Simulation summary

CaIr2As2 [I4/mmm] / DFT (r2SCAN) / mean atomic volume 19.1 A^3/atom